| Compound | Symmetry | Case | Theory | Substitutional energy [eV] |
|---|---|---|---|---|
| monoclinic In₄P₂AsSb | Cm, no. 8 | phosphorus-site germanium (site 3 of 4), 1 in 8 | PBEsol | 1.06 |